First-principles data

We ran DFT (PBEsol) on emplectite (CuBiS2) and found that its computed E_gap is 0.44 eV. In experiments on it, the band gap is 1.65 eV (approximate value).
When the (11-20) surface of Sc2TaNbN4 (space group P-6m2) (7.7 Å film) is calculated with DFT (PBEsol), the computed E_gap is 0.00 eV.
When Fe2CoNi (space group P4/mmm) is calculated with AM05, the computed E_gap is 0.00 eV.
We ran hybrid DFT (HSE06) on orthorhombic ZnAlCrS4 (space group Imma) and found that its computed E_gap is 2.26 eV.